DFT results

* BiSbTe3 (space group R3m, rhombohedral), two-dimensional crystal, 1 layer: HSE06 (remark: doubtful) CBM depth below vacuum 4.24 eV